reaction RuCp(CO)2* → RuCp(CO)* + CO* on Ru(10-15)
functional: rev-vdW-DF2
d(Ru–C) at the transition state for the bond being cleaved: 2.31 Å
magnitude of the imaginary frequency at the transition state in the rigid-slab approximation: 167 cm⁻¹
total net Bader charge of the adsorbed species in the TS geometry: -0.94 e
ZPE correction to the forward barrier: -0.02 eV

Ru(cyclo[C(CHCH$_3$)CHCHCHCH])* dissociation on Al-terminated RuAl(100) (forming Ru* + cyclo[C(CHCH$_3$)CHCHCHCH]*)
functional: rev-vdW-DF2
remark: DFT didn't follow the whole path; the saddle is mainly another motion than the bond's breaking
d(Ru–C) at the transition state for the bond being cleaved: 2.34 Å
magnitude of the imaginary frequency at the transition state in the rigid-slab approximation: 63 cm⁻¹
total net Bader charge of the adsorbed species in the TS geometry: -3.07 e
ZPE correction to the forward barrier: -0.07 eV

reaction Ru(Me-amd)2(CO)* → Ru(Me-amd)2* + CO* on Ru/Si-terminated CsCl-type RuSi(110), Me-amd: N,N'-dimethylacetamidinate
functional: rev-vdW-DF2
d(Ru–C) at the transition state for the bond being cleaved: 2.03 Å
magnitude of the imaginary frequency at the transition state in the rigid-slab approximation: 390 cm⁻¹
total net Bader charge of the adsorbed species in the TS geometry: -1.07 e
ZPE correction to the forward barrier: -0.07 eV